First-principles data

Compound  Functional  Remark  Static dielectric constant ε_0
a-As27Te18Se47S8  r2SCAN meta-GGA  a learned potential made the glass  13.775
a-Al0.73Y0.21Si0.06O0.914N0.411  r2SCAN meta-GGA  a learned potential made the glass  11.180
a-Zr0.7Sr0.3O1.236N0.309  r2SCAN meta-GGA  a learned potential made the glass  21.806
a-Si0.53Al0.47O1.115N0.434  r2SCAN meta-GGA  a learned potential made the glass  6.907